First-principles data

Y2Au2Zn3 (C2/m)
functional: DFT (LDA)
electronic DOS in a window of about ±0.4 eV centered on the Fermi energy: 0.585 states/eV per atom

ZnWN2 (P63mc), Ta substituting for W, 1 in 8
functional: DFT-PBEsol
electronic DOS in a window of about ±0.4 eV centered on the Fermi energy: 0.083 states/eV per atom

Fe3Ge (Fm-3m), Ga substituting for Ge, 1 in 8
functional: r2SCAN+rVV10
electronic DOS in a window of about ±0.4 eV centered on the Fermi energy: 0.780 states/eV per atom
degree of spin polarisation around EF: -50.78 %
total spin magnetic moment of the cell: 56.56 μB
largest single-site spin moment (m_max): 2.682 μB

Ca3Nb3Ir6AlZn2 (F222)
functional: DFT-r2SCAN
electronic DOS in a window of about ±0.4 eV centered on the Fermi energy: 0.565 states/eV per atom
mixing enthalpy with respect to I-4m2 CaNbIr2Al and I-4m2 CaNbIr2Zn: -5.739 meV per atom

Hf2Ti3C4 (C2/m)
functional: r2SCAN+D3(BJ)
electronic DOS in a window of about ±0.4 eV centered on the Fermi energy: 0.257 states/eV per atom

CaRh3O4 (Pm-3n), neutral antisite calcium on the rhodium sublattice (Ca_Rh), 32-atom supercell
functional: DFT-PBEsol
electronic DOS in a window of about ±0.4 eV centered on the Fermi energy: 0.784 states/eV per atom

tetragonal Mo5Si3 (I4/mcm), vanadium replacing molybdenum (6-fold site), 10% V-doped
functional: r2SCAN+rVV10
electronic DOS in a window of about ±0.4 eV centered on the Fermi energy: 0.570 states/eV per atom

BaPd4Bi2 (P42/mnm), Cd substituting for Bi, 1 in 8
functional: DFT-r2SCAN
electronic DOS in a window of about ±0.4 eV centered on the Fermi energy: 0.524 states/eV per atom